Computed values

| crystal | space group | system | theory | result |
|---|---|---|---|---|
| Sr₂IrCu | R3m | - | optB86b-vdW | density of states N(E) averaged over approximately E_F ± 0.2 eV 0.600 states/eV per atom; mean magnitude of the group velocity on the Fermi surface 2.420 10⁵ m/s |
| Ti4MnPd3 | P4/mmm | - | DFT-LDA | density of states N(E) averaged over approximately E_F ± 0.2 eV 0.990 states/eV per atom |
| CoCu₃Al₄ | Cmmm | - | r2SCAN meta-GGA | density of states N(E) averaged over approximately E_F ± 0.2 eV 0.272 states/eV per atom |
| VRh3 | Pm-3m | +2.4% biaxial strain in the (111) plane, other dimensions held | M06-SX | density of states N(E) averaged over approximately E_F ± 0.2 eV 0.319 states/eV per atom; mean magnitude of the group velocity on the Fermi surface 8.800 10⁵ m/s |